When AuNb [P4/mmm] ((001) in-plane biaxial strain of +2%, no out-of-plane cell relaxation) is calculated with PBEsol, the theoretical electronic band gap is 0.00 eV. We ran PET-OMAD-S (machine-learned potential) on Cr2Ir [Fd-3m] (+0.5% biaxial strain in the (001) plane) and found that its volume per atom is 12.0 Å³/atom. When InIrCa2O6 [C2/m] is calculated with WC (remark: doubtful: it includes the strain energy of another functional's geometry), the ΔH_f is -1.90 eV per atom. We ran PBEsol+DMFT on MnSrSb [P4/nmm] (at 4.5 GPa) and found that its max. long-lived d moment (PM state) is 3.491 μ_B and its max. d-shell μ_inst is 3.609 μ_B.